DFT results

| Formula | Symmetry | Case | Theory | Result |
|---|---|---|---|---|
| CoNi₃ | #194 | - | PBEsol+DMFT | largest lasting moment of a d shell in the paramagnet 1.216 μB; largest instantaneous moment of a d shell 1.727 μB; mass enhancement of the quasiparticles 2.485 |
| Al₄CuNi₂ | #12 | - | PBEsol+DMFT | largest lasting moment of a d shell in the paramagnet 0.003 μB; largest instantaneous moment of a d shell 0.929 μB; mass enhancement of the quasiparticles 1.107 |
| CuS2O7 | P-1 | at 9 GPa | PBEsol+DMFT | largest lasting moment of a d shell in the paramagnet 0.936 μB; largest instantaneous moment of a d shell 0.975 μB |
| Heusler Co₂FeGe | - | (001) plane strained biaxially by +2%, remaining dimensions unchanged | PBEsol+DMFT | largest lasting moment of a d shell in the paramagnet 2.572 μB; largest instantaneous moment of a d shell 2.761 μB |